Computed values

| compound | space group | system | theory | remark | result |
|---|---|---|---|---|---|
| Nb3Mo3Al2 | Pmm2 | - | WC | - | density of states within about 0.2 eV of the Fermi level 0.918 states/eV per atom |
| TaCu | P63/mmc, hexagonal | - | DFT (PBEsol) | doubtful | density of states within about 0.2 eV of the Fermi level 0.450 states/eV per atom; mean Fermi velocity 3.448 10⁵ m/s |
| KTiS2 | R-3m, rhombohedral | under biaxial strain of +3% in the (11-20) plane, other dimensions fixed | DFT (PBE) | - | density of states within about 0.2 eV of the Fermi level 0.435 states/eV per atom; mean Fermi velocity 1.678 10⁵ m/s; spin polarisation near the Fermi level 80.25 %; largest spin moment on one atom 0.812 μB; energy relative to the unstrained cell 13.84 meV/atom; mean in-plane stress, positive in tension 3.443 GPa |
| In4Se3S | Pm-3m | -1.5% uniaxial strain along [111] | DFT-LDA | - | density of states within about 0.2 eV of the Fermi level 0.505 states/eV per atom; energy relative to the unstrained cell 0.438 meV/atom; uniaxial stress, positive in tension -0.498 GPa |
| La2MnFeO6 | Fm-3m, cubic | - | DFT (PBEsol) | - | density of states within about 0.2 eV of the Fermi level 0.249 states/eV per atom; spin polarisation near the Fermi level -98.03 %; largest spin moment on one atom 3.366 μB |
| Ga4O | P-43m, cubic | - | DFT (PBEsol) | - | density of states within about 0.2 eV of the Fermi level 0.630 states/eV per atom |
| ordered W0.5Mo0.5Ge0.5Si1.5 | Amm2, orthorhombic | [001] axis strained uniaxially by -2.25% | PW91 | doubtful | density of states within about 0.2 eV of the Fermi level 0.093 states/eV per atom |
| Ta2NbWMo2 | Cmm2, orthorhombic | biaxial ε∥ = +1%, (100) plane | r²SCAN+SOC | - | density of states within about 0.2 eV of the Fermi level 0.696 states/eV per atom |
| Al2NP | P-4m2, tetragonal | - | DFT (PBEsol) | doubtful | density of states within about 0.2 eV of the Fermi level 0.089 states/eV per atom |
| AuCuSn2 | Pnnm, orthorhombic | biaxial ε∥ = +3%, (100) plane | DFT (PBE) | - | density of states within about 0.2 eV of the Fermi level 0.359 states/eV per atom; energy relative to the unstrained cell 15.75 meV/atom; mean in-plane stress, positive in tension 3.837 GPa |
| yttrium trialuminide | Fm-3m, cubic | - | PW91 | - | density of states within about 0.2 eV of the Fermi level 0.596 states/eV per atom |
| Si4GeC3 | P-43m, cubic | - | vdW-DF-cx | doubtful | density of states within about 0.2 eV of the Fermi level 0.116 states/eV per atom |
| Ti4VCN4 | Immm, orthorhombic | - | DFT (PBEsol) | - | density of states within about 0.2 eV of the Fermi level 0.451 states/eV per atom |
| CoNiGeSi | P21/m, monoclinic | [001] axis strained uniaxially by +2.25% | optB88-vdW | - | density of states within about 0.2 eV of the Fermi level 0.419 states/eV per atom |
| Ag3Cu3Sn2 | Pmm2, orthorhombic | biaxial ε∥ = -2%, (001) plane | DFT (PBEsol) | - | density of states within about 0.2 eV of the Fermi level 0.270 states/eV per atom; mean in-plane stress, positive in tension -2.209 GPa |
| Nb2CSi | R-3m, rhombohedral | - | DFT (PBE) | - | density of states within about 0.2 eV of the Fermi level 0.680 states/eV per atom; mean Fermi velocity 4.680 10⁵ m/s |
| Nb2W3 | C2/m, monoclinic | - | DFT (PBEsol) | - | density of states within about 0.2 eV of the Fermi level 0.495 states/eV per atom |
| CoCu | P3m1, trigonal | - | optB88-vdW | - | density of states within about 0.2 eV of the Fermi level 0.739 states/eV per atom; spin polarisation near the Fermi level -53.83 %; largest spin moment on one atom 1.562 μB |
| MnFeCoNi5 | Pmm2, orthorhombic | biaxial ε∥ = +3.6%, (001) plane | DFT (PBEsol) | - | density of states within about 0.2 eV of the Fermi level 0.826 states/eV per atom; spin polarisation near the Fermi level -20.09 %; largest spin moment on one atom 3.165 μB; energy relative to the unstrained cell 19.38 meV/atom; mean in-plane stress, positive in tension 7.131 GPa |
| Cu2NiSn | Amm2 | +2.4% uniaxial strain along [010] | revTPSS | - | density of states within about 0.2 eV of the Fermi level 0.444 states/eV per atom |
| TiGeSi | C2/c | +1% uniaxial strain along [100] | r2SCAN meta-GGA | - | density of states within about 0.2 eV of the Fermi level 0.337 states/eV per atom |
| WReSe4 | P-6m2 | at 2 GPa | PBE+D3(BJ) | - | density of states within about 0.2 eV of the Fermi level 0.527 states/eV per atom; largest spin moment on one atom 0.000 μB |
| CGeSi4 | Imm2, orthorhombic | [100] axis strained uniaxially by -1.5% | WC | - | density of states within about 0.2 eV of the Fermi level 0.085 states/eV per atom |
| delta-AuSn | P63/mmc, hexagonal | biaxial ε∥ = -4.5%, (11-20) plane | SCAN | - | density of states within about 0.2 eV of the Fermi level 0.322 states/eV per atom; energy relative to the unstrained cell 43.65 meV/atom; mean in-plane stress, positive in tension -6.835 GPa |